Simulation summary

Within DFT (PBEsol), Pb$_{3}$HfTiO$_{7}$ [I4mm] is found to have a calculated bandgap of 1.35 eV.

Within DFT (r2SCAN), Hf$_{3}$Al$_{3}$C$_{5}$ [P6$_{3}$/mmc] is found to have a unit-cell parameter a of 3.314 angstrom, a length of lattice vector c of 27.35 angstrom, a D$_{calc}$ of 8.636 g cm⁻³ and a mean NN distance of 2.123 angstrom.

MgGa$_{3}$ [Pm-3m] was studied in DFT (r2SCAN), where its elastic constant C$_{44}$ equals 13.79 GPa, its Poisson's ratio (Hill) equals 0.384, its isotropic aggregate V$_{P}$ equals 3.700 km s⁻¹, its v$_{t}$ (polycrystal) equals 1.605 km s⁻¹ and its θ$_{D}$ from the mean sound velocity equals 206.7 K.

Within DFT (PBE), CsCl-type FeAl (remark: without LO-TO splitting) is found to have a highest-frequency Γ mode without LO–TO splitting of 346 cm^-1.

Within GFN1-xTB (tight binding), Ti$_{5}$NbC$_{3}$N$_{3}$ [P3m1] (-3% strain along [1-100], no Poisson relaxation) is found to have an energy relative to the unstrained structure of 11.63 meV/atom and a uniaxial stress (tension positive) of -14.40 GPa.

Within DFT (LDA), Pb2ZrSnO6 [I4mm] (-0.5% biaxial strain in the (001) plane) is found to have an atomic volume of 13.6 Å3/atom.

Within DFT (PBE), NaLiTiCoO$_{4}$ [Cm] (+3% shear deformation between [001] and [010]) is found to have a mean NN distance of 2.007 angstrom, a smallest first-neighbour distance of sodium of 2.292 angstrom and a maximum first-shell bond length around sodium of 2.407 angstrom.

Cu$_{2}$CoPtAl$_{4}$ [Cmmm] was studied in r²SCAN+rVV10, where its magnetic moment per atom equals 0.13 μB per atom.

Within DFT (PBE), GeSnO$_{3}$ [Amm2] is found to have a CBM effective mass of 0.36 m₀.

Within DFT (PBEsol), ordered Al$_{0.5}$Ga$_{0.5}$P [P3m1] is found to have a CBM effective mass of 0.28 m₀.

Within DFT (LDA), Mn2PBr [P3m1] (on the lattice of Mn2PI) is found to have a magnetic moment per atom of 0.02 μB per atom.

Within HSE06@PBE, ordered Na$_{0.5}$Li$_{0.5}$Ta$_{0.5}$Nb$_{0.5}$O$_{3}$ [R3] (under biaxial strain of -3% in the (11-20) plane) is found to have a calculated min. direct gap of 5.073 eV.

Within EAM (force field), B2 MgAg (under biaxial strain of +1.5% in the (001) plane) is found to have an energy relative to the unstrained structure of -0.158 meV/atom and an average in-plane stress (σ$_{xx}$ + σ$_{yy}$)/2 (tensile > 0) of -0.046 GPa.

Within GW (G₀W₀@PBE), InScO3 [P3m1] is found to have a calculated min. direct gap of 2.120 eV.

Within WC, CuAl$_{3}$ [P4/mmm] is found to have a mean density of states in a window of roughly ±0.2 eV centred on E$_{F}$ of 0.298 states/eV per atom and an avg. Fermi velocity v$_{F}$ of 11.08 10⁵ m/s.

Within PW91, hexagonal close-packed Ni (remark: doubtful: it includes the strain energy of another functional's geometry) is found to have an energy relative to the face-centred cubic (fcc) structure of 27.99 meV/atom.

Sn$_{2}$ZnSe$_{3}$ [P-3m1] was studied in DFT (r2SCAN), where its D$_{calc}$ equals 6.140 g cm⁻³, its mean NN distance equals 2.858 angstrom, its unit-cell parameter a equals 4.087 angstrom, its length of lattice vector c equals 10.09 angstrom and its mean bond length between the Se site and its 6 nearest neighbours equals 2.902 angstrom.

Experimentally, unstrained TiAl3 (tI8, I4/mmm) has a bulk modulus of 105.6 GPa (polycrystal, average of single-crystal constants). Within DFT (PBE), TiAl$_{3}$ [I4/mmm] (at the lattice parameters of ZrAl$_{3}$) is found to have an incompressibility of 69 GPa.

In the lab, GaAs (cubic, F-43m) shows a bulk modulus of 75 GPa. rock-salt GaAs [Fm-3m] was studied in MACE-MPA-0 (machine-learned potential), where its incompressibility equals 74 GPa.

Within PET-MAD-S 1.6 (machine-learned potential), GePbCSn [Pmm2] (remark: doubtful: it relaxed to a cell whose proportions differ from the given one's by over 8%; without LO-TO splitting) is found to have a highest-frequency Γ mode without LO–TO splitting of 510 cm^-1.

2H-MoTe$_{2}$ (at 0.5 gigapascals) was studied in DFT (LDA), where its m$_{h}$* (harmonic average over directions) equals 1.299 m₀.

ordered WS$_{0.25}$Se$_{1.75}$ [Cm] (+1.5% [100] uniaxial strain) was studied in GFN1-xTB (tight binding), where its atomic volume equals 18.8 Å3/atom.

Ti2AgCu3 [P3m1] was studied in SevenNet-0 (machine-learned potential) (remark: without LO-TO splitting), where its highest-frequency Γ mode without LO–TO splitting equals 244 cm^-1.

Within DFT (PBEsol), a free-standing 2D crystal of As$_{2}$S$_{3}$ (uniaxial strain of +1% in the sheet plane, transverse to the shortest primitive vector) is found to have an ionisation energy of 5.63 eV.